Q: What does r2SCAN meta-GGA give for SrMn2As2 (P-3m1, #164)?
A: The D_calc is 4.97 g/cm^3 and the E_coh per atom is 3.73 eV/atom.

Task: estimate the r2SCAN meta-GGA result for MnCrF6 (I4/mmm, #139).
Answer: D_calc 3.29 g/cm^3, E_compound − E_competing phases 58 meV per atom and E_coh per atom 4.41 eV/atom

Task: estimate the r2SCAN meta-GGA result for NaRuO2 (C2/m, #12).
Answer: D_calc 6.02 g/cm^3, E_compound − E_competing phases 55 meV per atom, E_coh per atom 4.57 eV/atom and density of states at the Fermi energy 0.11 per eV per atom

Task: estimate the r2SCAN meta-GGA result for ScW2Rh (P4mm, #99) (without spin polarization).
Answer: D_calc 13.16 g/cm^3, E_coh per atom 6.71 eV/atom and density of states at the Fermi energy 0.67 per eV per atom

Task: estimate the r2SCAN+D4 result for CNSeI (Pnma, #62).
Answer: D_calc 3.56 g/cm^3 and E_compound − E_competing phases 483 meV per atom

Q: What does r2SCAN meta-GGA give for K2Fe2F13 (P-1)?
A: The D_calc is 2.95 g/cm^3, the E_compound − E_competing phases is 47 meV per atom and the E_coh per atom is 3.52 eV/atom.

Q: What does r2SCAN+rVV10 give for BiZnO2Br (P4mm, #99)?
A: The D_calc is 6.84 g/cm^3, the E_compound − E_competing phases is 53 meV per atom and the E_coh per atom is 3.64 eV/atom.

Task: estimate the DFT (PBEsol) result for Ti5Sn2Si (I4/mcm, #140).
Answer: D_calc 6.17 g/cm^3 and density of states at the Fermi energy 0.78 per eV per atom

Task: estimate the r2SCAN+U result for BaMn2PuO6 (P4/mmm).
Answer: D_calc 8.22 g/cm^3, E_compound − E_competing phases 67 meV per atom and density of states at the Fermi energy 0.32 per eV per atom

Q: What does r2SCAN meta-GGA give for zinc-blende aluminium phosphide?
A: The D_calc is 2.34 g/cm^3, the E_compound − E_competing phases is -587 meV per atom and the E_coh per atom is 4.23 eV/atom.
Experimentally, it has a density of 2.42 g/cm³ and a cohesive energy of 193 kcal/mol.

Q: What does r2SCAN meta-GGA give for ThCr2B6 (Immm, #71)?
A: The D_calc is 7.84 g/cm^3, the E_compound − E_competing phases is -5 meV per atom, the E_coh per atom is 6.12 eV/atom and the density of states at the Fermi energy is 0.29 per eV per atom.

Q: What does r2SCAN meta-GGA give for Ta4Ni2C3 (P4/mmm, #123)?
A: The D_calc is 13.65 g/cm^3, the E_compound − E_competing phases is 134 meV per atom, the E_coh per atom is 7.57 eV/atom and the density of states at the Fermi energy is 0.59 per eV per atom.

Task: estimate the r2SCAN meta-GGA result for LiMn2RuO6 (R3, #146).
Answer: D_calc 5.35 g/cm^3, E_compound − E_competing phases 43 meV per atom and E_coh per atom 4.96 eV/atom

Q: What does r2SCAN meta-GGA give for RbSrBi (P-6m2)?
A: The D_calc is 4.06 g/cm^3, the E_coh per atom is 2.22 eV/atom and the density of states at the Fermi energy is 0.018 per eV per atom.

Q: What does r2SCAN meta-GGA give for WRePt2 (Cmcm)?
A: The D_calc is 21.03 g/cm^3, the E_compound − E_competing phases is 101 meV per atom, the E_coh per atom is 6.92 eV/atom and the density of states at the Fermi energy is 0.59 per eV per atom.

Task: estimate the r2SCAN+rVV10 result for Cs2PdF4 (I4/mmm, #139).
Answer: D_calc 4.48 g/cm^3, E_compound − E_competing phases 8 meV per atom and E_coh per atom 3.76 eV/atom

Q: What does r2SCAN meta-GGA give for RbPrO2 (Cmcm, #63)?
A: The D_calc is 5.33 g/cm^3.

Task: estimate the r2SCAN+U result for NiCrReO6 (P-421m).
Answer: D_calc 6.99 g/cm^3

Q: What does r2SCAN+rVV10 give for K3BCl6 (C2/m)?
A: The D_calc is 1.96 g/cm^3, the E_compound − E_competing phases is 47 meV per atom and the E_coh per atom is 3.51 eV/atom.

Q: What does r2SCAN meta-GGA give for NiTlBi3 (P6_3/mmc, #194)?
A: The D_calc is 10.70 g/cm^3, the E_compound − E_competing phases is 109 meV per atom, the E_coh per atom is 2.62 eV/atom and the density of states at the Fermi energy is 0.66 per eV per atom.

Task: estimate the r2SCAN meta-GGA result for Sm2AgIn3 (P3m1, #156).
Answer: D_calc 8.11 g/cm^3, E_compound − E_competing phases -21 meV per atom and density of states at the Fermi energy 0.16 per eV per atom

Task: estimate the r2SCAN+U result for Rb7V2I5Br6 (C2/m).
Answer: D_calc 3.61 g/cm^3 and E_compound − E_competing phases 48 meV per atom

Q: What does r2SCAN meta-GGA give for Ba8Hg2O7I2 (C222, #21)?
A: The D_calc is 5.24 g/cm^3, the E_compound − E_competing phases is 127 meV per atom and the E_coh per atom is 4.37 eV/atom.

Task: estimate the r2SCAN+U+rVV10 result for KMnGeO4 (Pnma, #62).
Answer: D_calc 4.43 g/cm^3 and E_compound − E_competing phases 111 meV per atom